DFT results

## SiS2 in P21/c, at 300 K
r²SCAN+rVV10 results
phonon thermal conductivity: 4.7 W/m·K
lattice thermal conductivity without isotope scattering: 4.8 W/m·K
lattice thermal conductivity κ_L for 100 nm grains: 3.6 W/m·K
lattice contribution to the thermal diffusivity: 3.2 mm²/s
isochoric heat capacity Cv: 1.47 MJ/(m³ K)
heat-capacity-weighted anharmonic phonon linewidth as a percentage of frequency: 0.79

## Zn3Se2S in Cc, #9, for T = 300 K
DFT (r2SCAN) results
phonon thermal conductivity: 15 W/m·K
lattice thermal conductivity without isotope scattering: 15 W/m·K
lattice thermal conductivity κ_L for 100 nm grains: 5.7 W/m·K
lattice contribution to the thermal diffusivity: 8.2 mm²/s
isochoric heat capacity Cv: 1.79 MJ/(m³ K)
heat-capacity-weighted anharmonic phonon linewidth as a percentage of frequency: 1.2

## germanium monosulfide in P2_1/m, #11, for T = 600 K
r²SCAN+rVV10 results
phonon thermal conductivity along the a axis: 1.7 W/m·K
lattice thermal conductivity along the b axis: 3.7 W/m·K
LTC along the c-axis: 1.1 W/m·K

## K2Bi8Se13 (potassium bismuth selenide) in C2/m, #12, for T = 300 K
r²SCAN+rVV10 results
phonon thermal conductivity: 0.99 W/m·K
lattice thermal conductivity without isotope scattering: 0.99 W/m·K
lattice thermal conductivity κ_L for 100 nm grains: 0.78 W/m·K
lattice contribution to the thermal diffusivity: 0.73 mm²/s
isochoric heat capacity Cv: 1.35 MJ/(m³ K)
heat-capacity-weighted anharmonic phonon linewidth as a percentage of frequency: 4.5
expt.: K2Bi8Se13 (β, P21/m): thermal conductivity 1.28 W/(m K) (298 K)

## BaAl4As2O12 in I4/m, #87, for T = 300 K
DFT (r2SCAN) results
phonon thermal conductivity along the a axis: 11 W/m·K
lattice thermal conductivity along the b axis: 11 W/m·K
LTC along the c-axis: 15 W/m·K

## Cd2Sn2SbP3 in C2, #5, for T = 300 K
r²SCAN+rVV10 results
phonon thermal conductivity: 8.4 W/m·K
lattice thermal conductivity without isotope scattering: 8.6 W/m·K
lattice thermal conductivity κ_L for 100 nm grains: 3.3 W/m·K
lattice contribution to the thermal diffusivity: 6.0 mm²/s
isochoric heat capacity Cv: 1.41 MJ/(m³ K)
heat-capacity-weighted anharmonic phonon linewidth as a percentage of frequency: 0.83

## Cd2Si2AsP3 in C2, at 600 K
DFT (r2SCAN) results
phonon thermal conductivity along the a axis: 4.5 W/m·K
lattice thermal conductivity along the b axis: 4.4 W/m·K
LTC along the c-axis: 4.7 W/m·K

## FeVSe2 in P-4m2, at 600 K
r²SCAN+rVV10 results
remark: metallic, and in good metals electrons carry most of the heat; the lattice part leaves out scattering by electrons, so may be too high
phonon thermal conductivity along the a axis: 6.4 W/m·K
lattice thermal conductivity along the b axis: 6.4 W/m·K
LTC along the c-axis: 0.92 W/m·K

## double perovskite Cs2AgAuCl6 in I4/mmm, #139, for T = 300 K
r²SCAN+rVV10 results
phonon thermal conductivity along the a axis: 0.56 W/m·K
lattice thermal conductivity along the b axis: 0.56 W/m·K
LTC along the c-axis: 0.44 W/m·K

## FeTi2O2(PO4)2 in P2_1/c, #14, for T = 600 K
r²SCAN+U results
phonon thermal conductivity: 2.3 W/m·K
lattice thermal conductivity without isotope scattering: 2.3 W/m·K
lattice thermal conductivity κ_L for 100 nm grains: 2.2 W/m·K
lattice contribution to the thermal diffusivity: 0.75 mm²/s
isochoric heat capacity Cv: 3.10 MJ/(m³ K)
heat-capacity-weighted anharmonic phonon linewidth as a percentage of frequency: 4.7

## Y3AlO6 (yttrium aluminum oxide) in Cmc2_1, #36, for T = 600 K
DFT (r2SCAN) results
phonon thermal conductivity along the a axis: 2.8 W/m·K
lattice thermal conductivity along the b axis: 2.3 W/m·K
LTC along the c-axis: 3.5 W/m·K

## CoTaTe2 (cobalt tantalum telluride) in P3m1, #156, for T = 300 K
r²SCAN+rVV10 results
phonon thermal conductivity along the a axis: 20 W/m·K
lattice thermal conductivity along the b axis: 20 W/m·K
LTC along the c-axis: 2.5 W/m·K

## In3AlN4 in Cm, at 300 K
DFT (r2SCAN) results
phonon thermal conductivity along the a axis: 53 W/m·K
lattice thermal conductivity along the b axis: 68 W/m·K
LTC along the c-axis: 56 W/m·K

## Sr3Ga2P4 (strontium gallium phosphide) in C2/c, #15, for T = 300 K
DFT (r2SCAN) results
phonon thermal conductivity along the a axis: 2.4 W/m·K
lattice thermal conductivity along the b axis: 2.4 W/m·K
LTC along the c-axis: 2.2 W/m·K

## spinel MnCr2S4 in Fd-3m, at 600 K
DFT (r2SCAN) results
phonon thermal conductivity: 8.4 W/m·K
lattice thermal conductivity without isotope scattering: 8.5 W/m·K
lattice thermal conductivity κ_L for 100 nm grains: 4.9 W/m·K
lattice contribution to the thermal diffusivity: 3.9 mm²/s
isochoric heat capacity Cv: 2.18 MJ/(m³ K)
heat-capacity-weighted anharmonic phonon linewidth as a percentage of frequency: 1.3

## orthorhombic-I zirconium dioxide in Pbca, #61, for T = 300 K
DFT (r2SCAN) results
phonon thermal conductivity along the a axis: 9.7 W/m·K
lattice thermal conductivity along the b axis: 9.1 W/m·K
LTC along the c-axis: 7.5 W/m·K
expt.: ZrO2 (phase not stated): thermal conductivity 2 W/(m K) (ceramic, stabilised), thermal conductivity 0.0209 W/(cm K)